- aqueous reaction of HF with SiF3–N(SiH3)2 (a molecular model of silicon nitride) to cleave the Si–N linkage, associative attack at 1 molar etchant, with 3 more water molecules included explicitly: ωB97M-V/SMD//B3LYP-D4 (remark: this method missed its lab check) electronic energy of the reactant complex relative to the isolated reactants -20.8 kJ/mol, electronic energy ΔE of transition state 1 (2 hydrogen transfers and Si–F bond formation) referenced to the free reactants -22.1 kJ/mol, relative electronic energy of the first intermediate (adduct, separated reactants = 0) -67.2 kJ/mol, TS2 electronic energy (H transfer, vs. free reactants) -36.3 kJ/mol, electronic energy of the adduct intermediate IM2 with respect to the separated reactants -57.9 kJ/mol, ΔEel(TS3, Si–O formation) vs. separated reactants -50.5 kJ/mol
- aqueous cleavage of the Si-O bond of Si(CH3)2(OSi(CH3)3)-OSi(CH3)3 by acid hydrolysis with H3O⁺, direct mechanism with no adduct intermediate, 3 additional explicit waters, etchant concentration 1 mol/L: ωB97M-V/SMD//B3LYP-D4 (remark: this method missed its lab check; probably too high, as the hydronium must stay beside the bond) electronic energy of the reactant complex relative to the isolated reactants -50.9 kJ/mol, ΔE_elec of the product complex vs. separated reactants -29.9 kJ/mol
- the aqueous cleavage of the Ge-H bond of GeH(GeH3)2-H (a cluster model of germanium) by water, 3 further explicit waters, in pure water, direct path with no adduct: ωB97M-V/SMD//B3LYP-D4 (remark: this method missed its lab check) electronic energy of the reactant complex relative to the isolated reactants -24.0 kJ/mol, electronic energy of the transition state relative to the separated reactants (Ge-O forms, Ge-H breaks and 4 H transfers) 150.5 kJ/mol, ΔE_elec of the product complex vs. separated reactants -2.9 kJ/mol
- Si–Cl bond-breaking reaction of SiCl2(OH)-Cl with water in the aqueous phase, associative pathway in pure water, 3 extra explicit H2O: ωB97M-V/SMD//B3LYP-D4 (remark: this method missed its lab check) electronic energy of the reactant complex relative to the isolated reactants -31.6 kJ/mol, electronic energy of the Si–O bond-forming first transition state with respect to the separated reactants -16.7 kJ/mol, relative electronic energy of the first intermediate (adduct, separated reactants = 0) -34.2 kJ/mol, TS2 electronic energy (H transfer, vs. free reactants) -29.5 kJ/mol, electronic energy of the adduct intermediate IM2 with respect to the separated reactants -49.3 kJ/mol, ΔE(TS3, Si–Cl cleavage) relative to isolated reactants -48.1 kJ/mol
- the aqueous cleavage of the Ge-H bond of GeH(SiH3)2-H (a cluster model of SiGe) by HF, 3 further explicit waters, etchant at 1 mol/L, direct path with no adduct: ωB97M-V/SMD//B3LYP-D4 (remark: this method missed its lab check) electronic energy of the reactant complex relative to the isolated reactants -18.3 kJ/mol, electronic energy of the transition state relative to the separated reactants (Ge-F forms, Ge-H breaks and 4 H transfers) 102.9 kJ/mol, ΔE_elec of the product complex vs. separated reactants -5.6 kJ/mol
- hydrolytic Si–N scission mediated by aqueous H2SO4 in a Si(NH2)3-N(SiH3)2 cluster representing silicon nitride, 3 more waters included explicitly, 1 mol dm⁻³ etchant with its components already associated, proceeds associatively: ωB97M-V/SMD//B3LYP-D4 (remark: this method missed its lab check) electronic energy of the reactant complex relative to the isolated reactants -91.1 kJ/mol, electronic energy of the Si–O bond-forming first transition state with respect to the separated reactants -86.0 kJ/mol, relative electronic energy of the first intermediate (adduct, separated reactants = 0) -114.7 kJ/mol, TS2 electronic energy (H transfer, vs. free reactants) -112.2 kJ/mol, electronic energy of the adduct intermediate IM2 with respect to the separated reactants -167.5 kJ/mol, relative electronic energy of TS3 (H transfer, separated reactants set to zero) -112.5 kJ/mol
- aqueous In(OH)F(H2O)-NHIn(OH)2(H2O) + HCl reaction (In–N cleavage, InN cluster model), 3 more waters included explicitly, 1 mol dm⁻³ etchant with its components already associated, metal first takes up the new ligand: ωB97M-V/SMD//B3LYP-D4 (remark: this method missed its lab check; includes the metal's uptake of water; the metal may hold too few waters; forms with a further bridge, which can be much lower, were left out) electronic energy of the reactant complex relative to the isolated reactants -162.0 kJ/mol, electronic energy of the In–Cl bond-forming first transition state with respect to the separated reactants -131.8 kJ/mol, electronic energy ΔE of the intact-bond intermediate with a new non-aqua ligand on the metal, measured from the isolated reactants -176.1 kJ/mol, electronic energy of TS2 (In-N bond cleavage) relative to the separated reactants -106.8 kJ/mol, ΔE_elec of the product complex vs. separated reactants -169.7 kJ/mol
- the aqueous cleavage of the Si-Si bond of Si(OH)3-SiH3 (a cluster model of silicon) by OH⁻, 4 further explicit waters, etchant at 1 mol/L, associative path: ωB97M-V/SMD//B3LYP-D4 (remark: this method missed its lab check) electronic energy of the reactant complex relative to the isolated reactants -85.1 kJ/mol, electronic energy of the Si–O bond-forming first transition state with respect to the separated reactants -40.5 kJ/mol, ΔE_elec of the intermediate (adduct) vs. separated reactants -73.4 kJ/mol, electronic energy of the second transition state relative to the separated reactants (Si-Si breaks and H transfer) -51.0 kJ/mol, ΔE_elec of the product complex vs. separated reactants -187.8 kJ/mol
- the aqueous cleavage of the Si-O bond of Si(OSiH3)3-OSiH3 (a cluster model of SiO2) by F⁻, 3 further explicit waters, etchant at 1 mol/L, associative path: ωB97M-V/SMD//B3LYP-D4 (remark: this method missed its lab check) electronic energy of the reactant complex relative to the isolated reactants -32.7 kJ/mol, electronic energy of the Si–F bond-forming first transition state with respect to the separated reactants -43.3 kJ/mol, ΔE_elec of the intermediate (adduct) vs. separated reactants -63.8 kJ/mol, electronic energy of TS2 (Si-O bond cleavage) relative to the separated reactants -5.3 kJ/mol, ΔE_elec of the product complex vs. separated reactants -54.4 kJ/mol
- aqueous cleavage of the Si-O bond of Si(OSi(OH)3)2F-OSi(OH)3 (a cluster model of SiO2) by OH⁻, associative attack at 1 molar etchant, with 3 more water molecules included explicitly: ωB97M-V/SMD//B3LYP-D4 (remark: this method missed its lab check) electronic energy of the reactant complex relative to the isolated reactants -135.0 kJ/mol, ΔEel(separated reactants → TS1, Si–O formation + H transfer) -80.1 kJ/mol, ΔE_elec of the intermediate (adduct) vs. separated reactants -129.0 kJ/mol, electronic energy of TS2 (Si-O bond cleavage) relative to the separated reactants -104.2 kJ/mol, ΔE_elec of the product complex vs. separated reactants -129.7 kJ/mol
- SiH3-SiH3 + HF reaction in water (Si–Si cleavage, cluster model of Si), associative attack at 1 molar etchant, with 3 more water molecules included explicitly: ωB97M-V/SMD//B3LYP-D4 (remark: this method missed its lab check) electronic energy of the reactant complex relative to the isolated reactants -13.1 kJ/mol, electronic energy ΔE of transition state 1 (2 hydrogen transfers and Si–F bond formation) referenced to the free reactants 38.2 kJ/mol, ΔE_elec of the intermediate (adduct) vs. separated reactants 36.2 kJ/mol, electronic energy of the second transition state relative to the separated reactants (Si-Si breaks and 2 H transfers) 69.1 kJ/mol, ΔE_elec of the product complex vs. separated reactants -104.4 kJ/mol
- OH⁻ attack in aqueous solution that breaks the Si–Si bond of Si(OH)2-Si on a (100)-type edge of a ten-atom silicon cage passivated with hydrogen, associative attack at 1 molar etchant, with 3 more water molecules included explicitly: ωB97M-V/SMD//B3LYP-D4 (remark: this method missed its lab check) electronic energy of the reactant complex relative to the isolated reactants -93.6 kJ/mol, electronic energy of the Si–O bond-forming first transition state with respect to the separated reactants -41.1 kJ/mol, relative electronic energy of the first intermediate (adduct, separated reactants = 0) -84.5 kJ/mol, electronic energy change from the separated reactants to the second transition state, in which the Si–Si bond is cleaved -77.8 kJ/mol, electronic energy of the second intermediate (bond cleaved, new group on the central atom) relative to the separated reactants -118.6 kJ/mol, relative electronic energy of TS3 (H transfer, separated reactants set to zero) -81.9 kJ/mol
- aqueous Si(OH)2F-OSiH3 + HF reaction (Si–O cleavage, SiO2 cluster model), associative attack at 1 molar etchant, with 3 more water molecules included explicitly: ωB97M-V/SMD//B3LYP-D4 (remark: this method missed its lab check) electronic energy of the reactant complex relative to the isolated reactants -39.3 kJ/mol, electronic energy ΔE of transition state 1 (2 hydrogen transfers and Si–F bond formation) referenced to the free reactants -21.5 kJ/mol, relative electronic energy of the first intermediate (adduct, separated reactants = 0) -48.5 kJ/mol, TS2 electronic energy (H transfer, vs. free reactants) -28.9 kJ/mol, electronic energy of the adduct intermediate IM2 with respect to the separated reactants -32.8 kJ/mol, ΔE(TS3, Si–O cleavage) relative to isolated reactants -28.5 kJ/mol
- aqueous oxidation of the Si-Si bond of SiH2-SiH2 in the ring SiH2(SiH2)4 (a cluster model of amorphous silicon) by HO2⁻, stepwise oxidation mechanism, 3 additional explicit waters, etchant concentration 1 mol/L: ωB97M-V/SMD//B3LYP-D4 (remark: this method missed its lab check) electronic energy of the reactant complex relative to the isolated reactants -43.4 kJ/mol, electronic energy of the Si–O bond-forming first transition state with respect to the separated reactants -33.8 kJ/mol, ΔE_elec of the intermediate (adduct) vs. separated reactants -47.0 kJ/mol, electronic energy of the second transition state relative to the separated reactants (Si-O forms, Si-Si breaks, O-O breaks and H transfer) -1.3 kJ/mol, ΔE_elec of the product complex vs. separated reactants -554.8 kJ/mol
- Si–Ge bond oxidation by H2O2 in aqueous solution for the Si(OSiH3)(GeH3)2-GeH3 cluster model of SiGe beneath its native oxide, stepwise oxidation mechanism, 3 additional explicit waters, etchant concentration 1 mol/L: ωB97M-V/SMD//B3LYP-D4 (remark: this method missed its lab check) electronic energy of the reactant complex relative to the isolated reactants -30.4 kJ/mol, electronic energy ΔE of transition state 1 (2 hydrogen transfers and Si–O bond formation) referenced to the free reactants 24.9 kJ/mol, ΔE_elec of the intermediate (adduct) vs. separated reactants 23.3 kJ/mol, electronic energy of the second transition state relative to the separated reactants (Ge-O forms, Si-Ge breaks, O-O breaks and 2 H transfers) 45.9 kJ/mol, ΔE_elec of the product complex vs. separated reactants -488.3 kJ/mol
- aqueous cleavage of the Si-N bond of SiH-NH at a corner of the cage Si4(NH)6, whose other corners bear H (a cluster model of silicon nitride) by acid hydrolysis with H3O⁺, associative attack at 1 molar etchant, with 3 more water molecules included explicitly: ωB97M-V/SMD//B3LYP-D4 (remark: this method missed its lab check) electronic energy of the reactant complex relative to the isolated reactants -73.9 kJ/mol, relative electronic energy of the first intermediate (adduct, separated reactants = 0) -91.0 kJ/mol, electronic energy of TS2 (Si-N bond cleavage and H transfer) relative to the separated reactants -86.5 kJ/mol, ΔE_elec of the product complex vs. separated reactants -184.5 kJ/mol
- aqueous Mo-O scission with F⁻ as the etching species (MoO2(OH)-OMoO2OH cluster for MoO3), with 3 extra explicit water molecules and 1 M etchant, route where the new group first attaches to the metal: ωB97M-V/SMD//B3LYP-D4 (remark: this method missed its lab check; includes the metal's uptake of water; the metal may hold too few waters; forms with a further bridge, which can be much lower, were left out) electronic energy of the reactant complex relative to the isolated reactants -103.2 kJ/mol, ΔEel(separated reactants → TS1, Mo–F formation + H transfer) -92.8 kJ/mol, electronic energy ΔE of the intact-bond intermediate with a new non-aqua ligand on the metal, measured from the isolated reactants -117.5 kJ/mol, ΔE_elec of the product complex vs. separated reactants -99.2 kJ/mol
- oxidation of the Si–Ge bond in SiGe (modeled as a SiH2(GeH3)-GeH3 cluster) by H2O2 together with F⁻ in aqueous solution, extra explicit H2O: 3, etchant: 1 M and preassociated, oxidation: multistep: ωB97M-V/SMD//B3LYP-D4 (remark: this method missed its lab check) electronic energy of the reactant complex relative to the isolated reactants -22.9 kJ/mol, ΔEel(separated reactants → TS1, Si–O formation + H transfer) 31.0 kJ/mol, ΔE_elec of the intermediate (adduct) vs. separated reactants 27.4 kJ/mol, electronic energy of the second transition state relative to the separated reactants (Ge-O forms, Si-Ge breaks, O-O breaks and H transfer) 65.5 kJ/mol, ΔE_elec of the product complex vs. separated reactants -444.0 kJ/mol
- Si–H bond-breaking reaction of SiH2(GeH3)–H, a cluster model for SiGe, with HF2⁻(aq), associative attack at 1 molar etchant, with 3 more water molecules included explicitly: ωB97M-V/SMD//B3LYP-D4 (remark: this method missed its lab check) electronic energy of the reactant complex relative to the isolated reactants -18.1 kJ/mol, electronic energy of the Si–F bond-forming first transition state with respect to the separated reactants 10.2 kJ/mol, ΔE_elec of the intermediate (adduct) vs. separated reactants 4.5 kJ/mol, second-transition-state electronic energy ΔE measured from the isolated reactants (Si–H bond scission accompanied by H transfer) 26.3 kJ/mol, ΔE_elec of the product complex vs. separated reactants -92.8 kJ/mol
- aqueous Ge-Si scission with F⁻ as the etching species (Ge(SiH3)(OH)2-SiH3 cluster for SiGe), no further explicit waters, etchant at 1 mol/L, associative path: ωB97M-V/SMD//B3LYP-D4 (remark: this method missed its lab check; with so few waters the separated reactants lie too high, so the etchant seems too reactive) electronic energy of the reactant complex relative to the isolated reactants -47.4 kJ/mol, electronic energy of the Ge–F bond-forming first transition state with respect to the separated reactants -41.8 kJ/mol, relative electronic energy of the first intermediate (adduct, separated reactants = 0) -62.2 kJ/mol, electronic energy of TS2 (Ge-Si bond cleavage) relative to the separated reactants 19.0 kJ/mol, electronic energy of the second intermediate (bond cleaved, new group on the central atom) relative to the separated reactants 17.4 kJ/mol, relative electronic energy of TS3 (H transfer, separated reactants set to zero) 40.3 kJ/mol
- the aqueous cleavage of the Si-Si bond of SiH2(OH)-SiH(SiH3)2 (a cluster model of silicon) by water, 3 further explicit waters, in pure water, direct path with no adduct: ωB97M-V/SMD//B3LYP-D4 (remark: this method missed its lab check) electronic energy of the reactant complex relative to the isolated reactants -34.5 kJ/mol, electronic energy of the first transition state relative to the separated reactants (Si-O forms, Si-Si breaks and H transfer) 30.1 kJ/mol, electronic energy of the reaction intermediate (bond broken, new group bound to the centre) relative to the isolated reactants 9.1 kJ/mol, TS2 electronic energy (H transfer, vs. free reactants) 18.5 kJ/mol, ΔE_elec of the product complex vs. separated reactants -122.4 kJ/mol
- the aqueous cleavage of the Y-O bond of YF2(H2O)-OY(OH)2(H2O) (a cluster model of Y2O3) by F⁻, 3 further explicit waters, etchant at 1 mol/L, a path on which the metal first binds the new group: ωB97M-V/SMD//B3LYP-D4 (remark: this method missed its lab check; includes the metal's uptake of water; the metal may hold too few waters; forms with a further bridge, which can be much lower, were left out) electronic energy of the reactant complex relative to the isolated reactants -154.7 kJ/mol, electronic energy of the Y–F bond-forming first transition state with respect to the separated reactants -135.5 kJ/mol, ΔE_elec of Int1 (incoming non-aqua ligand coordinated to the metal, bond not yet cleaved) relative to infinitely separated reactants -172.6 kJ/mol, electronic energy of the second transition state (2 hydrogen transfers) with respect to the isolated reactants -108.2 kJ/mol, electronic energy of the second intermediate (bond intact, new non-water ligand on the metal) relative to separated reactants -134.1 kJ/mol, ΔE(TS3, Y–O cleavage) relative to isolated reactants -120.0 kJ/mol
- aqueous Si-O scission with F⁻ as the etching species (Si(OH)F2-OSiH3 cluster for SiO2), associative attack at 1 molar etchant, with 3 more water molecules included explicitly: ωB97M-V/SMD//B3LYP-D4 (remark: this method missed its lab check) electronic energy of the reactant complex relative to the isolated reactants -56.4 kJ/mol, relative electronic energy of the first intermediate (adduct, separated reactants = 0) -89.5 kJ/mol, E_elec of the Si–O bond-forming transition state TS2 relative to the sum of the isolated reactant energies -61.4 kJ/mol, electronic energy of the adduct intermediate IM2 with respect to the separated reactants -72.5 kJ/mol, ΔE(TS3) vs. separated reactants (2 H transfers) -29.0 kJ/mol, IM3 adduct electronic energy (vs. free reactants) -52.9 kJ/mol
- hydrolysis of the Si–O bond in Si(OH)3-OHf(OH)3 (hafnium silicate cluster model) by water in aqueous solution, associative pathway in pure water, 3 extra explicit H2O: ωB97M-V/SMD//B3LYP-D4 (remark: this method missed its lab check; includes the metal's uptake of water; the metal may hold too few waters; forms with a further bridge, which can be much lower, were left out) electronic energy of the reactant complex relative to the isolated reactants -121.1 kJ/mol, ΔEel(separated reactants → TS1, Si–O formation + H transfer) -45.8 kJ/mol, ΔE_elec of the intermediate (adduct) vs. separated reactants -81.2 kJ/mol, electronic energy of TS2 (Si-O bond cleavage) relative to the separated reactants -69.7 kJ/mol, ΔE_elec of the product complex vs. separated reactants -93.4 kJ/mol